crystal, space group, system, method, remark, result
Rb3LaCl6, R-3, "Ba-for-La substitution, 1 in every 4 substituted", r2SCAN+D3(BJ), -, substitution energy 4.04 eV
CoPtGe4, R-3m, "Ga-for-Pt substitution, 1 in every 4 substituted", r2SCAN+rVV10, -, density of states N(E) averaged over approximately EF ± 0.4 eV 0.343 states/eV per atom
Mg3IrCu(0 0 1) slab, Cmcm, film thickness 8.9 Å, PET-OMat-S (machine-learned potential), -, γ_surf 1.04 J/m2
Ta9Nb2, C2/m, "(110) surface, 8.9 Å film", HSE12, -, work function φ 4.15 eV
TaPd6Bi, P4/mmm, "neutral Pd-on-Bi antisite, 32-atom supercell", DFT-PBEsol, -, density of states N(E) averaged over approximately EF ± 0.4 eV 0.462 states/eV per atom
In2AlAs3, Imm2, -, DFT-PBEsol, -, volume 26.3 A^3/atom
NaAcPb2S4(1 0 0) slab, I4/mmm, film thickness 5.9 Å, hybrid DFT (HSE06), -, calculated Eg (direct) 2.685 eV
TiNb5Al2C4, P-3m1, -, DFT (r2SCAN), -, density of states N(E) averaged over approximately EF ± 0.4 eV 0.279 states/eV per atom
Ta4Nb2Si2C7P, P3m1, well-separated dopants, DFT (r2SCAN), "doubtful: the cells may differ in a second way, such as a distortion that only some of them made, so their differences needn't come from the stated change", energy of the pair relative to the two isolated defects -1.194 eV
InAlBP3, Pmn21, "(110) surface, 10.5 Å film", HISS, -, CBM depth below vacuum 4.11 eV
Ta2PdSe6, C2/m, "Cl substituting for Se (site 3 of 3), 1 in 30", optB88-vdW, doubtful: it includes the strain energy of another functional's geometry, substitution energy -0.80 eV
SrCaSi, P31m, "Zn-for-Si substitution (next to 6 Ca and 3 Sr), 1 in every 9 substituted", hybrid DFT (HSE06), doubtful, calculated largest energy gap near the Fermi level 0.313 eV; calculated energy gap between occupied and unoccupied states 0.313 eV
Li2ScInTe4, Fdd2, -, PET-OMAD-S (machine-learned potential), -, B0 40 GPa
TiMoSiGe, Pmm2, "In-for-Ge substitution, 1 in every 8 substituted", r2SCAN+SOC, -, density of states N(E) averaged over approximately EF ± 0.4 eV 0.626 states/eV per atom
Zr2InGa2, P4/mbm, "Al-for-Ga substitution, 1 in every 12 substituted", PET-MAD-S 1.6 (machine-learned potential), -, substitution energy 0.32 eV
LaYBi2, R-3m, "neutral Y-on-La antisite, 28-atom cell, μi = μi(pure element)", hybrid DFT (HSE06), doubtful: it includes the strain energy of another functional's geometry, energy of formation 0.43 eV